Calculated properties

RbCaCoH6 (F-43m, No. 216) by r2SCAN shifted to the HSE06 gap → direct absorption onset at α = 10 μm⁻¹ 5.80 eV, direct absorption coefficient at 589 nm 0.00 per μm, maximum theoretical PV efficiency for a 0.5-micrometer-thick absorber (direct absorption only) 0.0 %
Ra2Po3 (P-1, No. 2) by r2SCAN+rVV10 shifted to the HSE06 gap → direct absorption onset at α = 10 μm⁻¹ 1.53 eV, maximum theoretical PV efficiency for a 0.5-micrometer-thick absorber (direct absorption only) 24.9 %
Na4NiRhO6 (C2, No. 5) by r2SCAN+U shifted to the HSE06 gap → direct absorption onset at α = 10 μm⁻¹ 1.60 eV, maximum theoretical PV efficiency for a 0.5-micrometer-thick absorber (direct absorption only) 30.7 %
Mg6TiO8 (Fm-3m, No. 225) by r2SCAN shifted to the HSE06 gap → direct absorption onset at α = 10 μm⁻¹ 5.54 eV, direct absorption coefficient at 589 nm 0.00 per μm, maximum theoretical PV efficiency for a 0.5-micrometer-thick absorber (direct absorption only) 0.0 %
InVF6 (Fm-3m, No. 225) by r2SCAN+U shifted to the HSE06 gap → direct absorption onset at α = 10 μm⁻¹ 7.50 eV, direct absorption coefficient at 589 nm 0.00 per μm, maximum theoretical PV efficiency for a 0.5-micrometer-thick absorber (direct absorption only) 0.1 %
CsRbBrCl (F-43m, No. 216) by r2SCAN+rVV10 shifted to the HSE06 gap → direct absorption onset at α = 10 μm⁻¹ 6.65 eV, direct absorption coefficient at 589 nm 0.00 per μm, maximum theoretical PV efficiency for a 0.5-micrometer-thick absorber (direct absorption only) 0.0 %
MgS2 (Pa-3) by r2SCAN shifted to the HSE06 gap → direct absorption onset at α = 10 μm⁻¹ 4.18 eV, direct absorption coefficient at 589 nm 0.00 per μm, maximum theoretical PV efficiency for a 0.5-micrometer-thick absorber (direct absorption only) 0.0 %
LaInF6 (Fm-3m, No. 225) by r2SCAN shifted to the HSE06 gap → direct absorption onset at α = 10 μm⁻¹ 8.95 eV, direct absorption coefficient at 589 nm 0.00 per μm, maximum theoretical PV efficiency for a 0.5-micrometer-thick absorber (direct absorption only) 0.0 %
NaAlSiO4 (P213) by r2SCAN shifted to the HSE06 gap → direct absorption onset at α = 10 μm⁻¹ 7.91 eV, direct absorption coefficient at 589 nm 0.00 per μm, maximum theoretical PV efficiency for a 0.5-micrometer-thick absorber (direct absorption only) 0.0 %
Cs2KAsBr6 (Fm-3m) by r2SCAN+rVV10 shifted to the HSE06 gap → direct absorption onset at α = 10 μm⁻¹ 3.85 eV, direct absorption coefficient at 589 nm 0.00 per μm, maximum theoretical PV efficiency for a 0.5-micrometer-thick absorber (direct absorption only) 0.6 %
elpasolite Cs2NaCeBr6 by r2SCAN+U shifted to the HSE06 gap → direct absorption onset at α = 10 μm⁻¹ 7.23 eV, direct absorption coefficient at 589 nm 0.00 per μm, maximum theoretical PV efficiency for a 0.5-micrometer-thick absorber (direct absorption only) 0.0 %
Fr2KInF6 (Fm-3m, No. 225) by r2SCAN shifted to the HSE06 gap → direct absorption onset at α = 10 μm⁻¹ 8.29 eV, direct absorption coefficient at 589 nm 0.00 per μm, maximum theoretical PV efficiency for a 0.5-micrometer-thick absorber (direct absorption only) 0.0 %